CdZnS₂(010) slab in Pmc2₁, film thickness 20.6 Å by DFT (r2SCAN) => conduction band minimum below the vacuum level 3.98 eV